Computed values

optB88-vdW//r2SCAN+rVV10 gives the reaction [C4H7O]* + Ru(chd)(CO)3 → [C4H7O]Ru(chd)(CO)2* + CO (Ru(chd)(CO)3 = tricarbonyl(1,3-cyclohexadiene)ruthenium) at a full inhibitor layer of butanal (bound by butanal → C4H7O* + ½ H2; 3.8 per nm²), less one molecule per cell, on clean Ru(0001) surface (1.57 nm² cell) (remark: not checked against measurements; a spectator ligand has slipped on or left its metal) a reaction energy before product desorption, relative to the separated reactants of -0.98 eV and a ΔE_rxn (separated reactants → separated products) of -0.73 eV.
rev-vdW-DF2 gives *SiHOH → *SiOH + *H over Mo(321) (remark: not checked against measurements) a surface reaction energy ΔE, each adsorbate in its own cell of -0.49 eV.
r2SCAN+rVV10 gives the reaction [C6H4N3]* + MoCl5 → Cl* + [C6H4N3]MoCl4 at a full inhibitor layer of benzotriazole (bound by benzotriazole + OH* → C6H4N3* + H2O; 2.1 per nm²) on amorphous SiO2 film surface with an areal OH density of 4.1/nm² (1.45 nm² cell) (remark: not checked against measurements; one patch of a glass that a learned potential made; the slab has a lower form) a ΔE_rxn (separated reactants → separated products) of 0.58 eV.
r2SCAN+rVV10 predicts that the reaction Hf(NMe2)4 → C8H23HfN4* + H* (by C-H scission; Hf(NMe2)4 = tetrakis(dimethylamido)hafnium) at a full inhibitor layer of ethanol (bound by EtOH → C2H5O* + ½ H2; 4.7 per nm²) on bare Cu(111) (1.48 nm² cell) (remark: not checked against measurements; a product has no bond to the surface, and might desorb; the inhibitors move aside, over an unknown barrier) has a reaction energy before product desorption, relative to the separated reactants of 0.68 eV.
HSE06-D3(BJ)//r2SCAN+rVV10 predicts that the reaction [C2H5O]* + MoCl5 → Cl* + [C2H5O]MoCl4 at a full inhibitor layer of ethanol (bound by EtOH + OH* → C2H5O* + H2O; 4.7 per nm²), less one molecule per cell, on amorphous Ta2O5 film surface with an areal OH density of 4.7/nm² (1.27 nm² cell) (remark: not checked against measurements; in the adsorbed product the ligand only bridges to the surface; one patch of a glass that a learned potential made; the slab has a lower form) has a reaction energy before product desorption, relative to the separated reactants of -1.36 eV.
optB88-vdW//rev-vdW-DF2 predicts that *Ir(C2H5)F5 → *Ir(C2H4)F5 + *H over Ir(111) (remark: this method puts whole depositions too far uphill) has a surface reaction energy ΔE, each adsorbate in its own cell of -0.32 eV.
rev-vdW-DF2 predicts that the surface reaction Al(CH3CH(CH2)CH3)2(ads) + TaBr5(ads) → Al(CH3CH(CH2)CH3)2Br(ads) + TaBr4(ads) on Al-terminated Al3Ta(110) (remark: this method puts whole depositions too far uphill) has a surface reaction energy ΔE, each adsorbate in its own cell of -1.45 eV.
optB88-vdW//rev-vdW-DF2 predicts that the elementary step CNC(CH2)NC* + * → CH2CNC* + CN* on Rh(111) (remark: not checked against measurements) has a surface reaction energy ΔE, each adsorbate in its own cell of 0.61 eV.
r2SCAN+rVV10 predicts that the reaction S-S + HF → S-F + H-S of one molecule with one S-S bond in amorphous phase of GeS2 (mean over 3 typical bonds) (remark: this method missed its lab check on reaction energies; a learned potential made the glass; many such bonds gave no path) has a product-state energy with the free molecule plus empty glass as the zero of energy (negative = more stable) of 1.13 eV.
r2SCAN+rVV10//rev-vdW-DF2 predicts that the reaction CCHCHCHC* → CHCHCHC* + C* on Al-terminated γ-TiAl(110) (remark: not checked against measurements; the slab's lower magnetic state isn't used) has a surface reaction energy ΔE, each adsorbate in its own cell of 0.09 eV.
RPBE//r2SCAN+rVV10 predicts that the etch step *Zr + *OH + HF(g) → *Zr-F + H2O(g) (HF turning OH into H2O; once the site has reacted with 1 HF) on clean monoclinic ZrO2(-111) surface (1.33 nm² cell) (remark: not checked against measurements) has a ΔE_rxn (separated reactants → separated products) of -0.40 eV, a reaction energy from the separated reactants to the adsorbed products, before desorption of -0.64 eV and an E_des(product) of 0.24 eV.
r2SCAN+rVV10//rev-vdW-DF2 gives *Al(CH3)Cl → *Al(CH3) + *Cl on theta-CuAl2(001) (Al-terminated) (remark: this method puts whole depositions too far uphill) a surface reaction energy ΔE, each adsorbate in its own cell of 0.23 eV.
optB88-vdW//rev-vdW-DF2 predicts that the reaction Al(CH3)3F* → Al(CH3)3* + F* on Al/Ir-terminated IrAl(110) (remark: this method puts whole depositions too far uphill; a bond is so stretched that an adsorbate may be little more than its pieces) has a surface reaction energy ΔE, each adsorbate in its own cell of 0.63 eV.
optB88-vdW//rev-vdW-DF2 predicts that cleavage of hydrogen from surface-bound SiHF, with SiF and H both staying adsorbed, on tetragonal WSi2(112) terminated by silicon (remark: not checked against measurements; the surface itself rearranges) has a surface reaction energy ΔE, each adsorbate in its own cell of -0.03 eV.
RPBE//rev-vdW-DF2 gives the reaction Hf(NH2)I2* → Hf(NH2)I* + I* on Hf/N-terminated HfN(100) (remark: this method puts whole depositions too far uphill; the program warned about an electronic state) a surface reaction energy ΔE, each adsorbate in its own cell of -0.24 eV.
RPBE//rev-vdW-DF2 predicts that the dissociation of adsorbed AlF2 into adsorbed AlF and F on the Al/Rh-terminated RhAl(110) surface (remark: this method puts whole depositions too far uphill) has a surface reaction energy ΔE, each adsorbate in its own cell of 0.60 eV.
rev-vdW-DF2 gives the decomposition of adsorbed Al(N(CH3)2)2Br to adsorbed Al(N(CH3)2)2 and adsorbed Br on Al3Sc(111) terminated by both Al and Sc (remark: this method puts whole depositions too far uphill) a surface reaction energy ΔE, each adsorbate in its own cell of -0.04 eV.
optB88-vdW//rev-vdW-DF2 gives the reaction Nb(CH3NCH2)(N(CH3)2)4* → Nb(N(CH3)2)4* + CH3NCH2* on Si-terminated NbSi2(10-12) (remark: this method puts whole depositions too far uphill) a surface reaction energy ΔE, each adsorbate in its own cell of -1.24 eV.
HSE06-D3(BJ)//r2SCAN+rVV10 predicts that the reaction N-H* + HfI4 → N-HfI3* + HI on amorphous Si3N4 surface with 4.3 NH2 nm⁻² and 4.3 NH nm⁻² (1.16 nm² cell) (remark: not checked against measurements; its edge-sharing tetrahedra may be unusually reactive; one patch of a glass that a learned potential made; other bonds change too; the slab has a lower form) has a ΔE_rxn (separated reactants → separated products) of -1.37 eV.
r2SCAN+rVV10//rev-vdW-DF2 predicts that the reaction HMe-amd* → Me-amd* + H* on Sc/Si-terminated ScSi(010) (axes c < a < b) (HMe-amd: N,N'-dimethylacetamidine, Me-amd: N,N'-dimethylacetamidinate) (remark: not checked against measurements; the program warned about an electronic state) has a surface reaction energy ΔE, each adsorbate in its own cell of -1.36 eV.
rev-vdW-DF2 predicts that the dissociation of adsorbed CH3CH(CH2)NC(CH3)NCH(CH3)CH3 into adsorbed CH3CH(CH)NC(CH3)NCH(CH3)CH3 and H on the Al/Co-terminated CoAl(110) surface (remark: not checked against measurements; the program warned about an electronic state) has a surface reaction energy ΔE, each adsorbate in its own cell of -0.18 eV.
rev-vdW-DF2 gives Si3H8* → SiH3SiH2SiH2* + H* on the Mo/Si-terminated (110) surface of tetragonal MoSi2 (remark: not checked against measurements; an adsorbate has partly split; a bond is so stretched that an adsorbate may be little more than its pieces) a surface reaction energy ΔE, each adsorbate in its own cell of -0.15 eV.
r2SCAN+rVV10 predicts that the reaction H2 → H* + H* on clean W(110) surface (1.13 nm² cell) (remark: not checked against measurements) has a reaction energy before product desorption, relative to the separated reactants of -1.77 eV.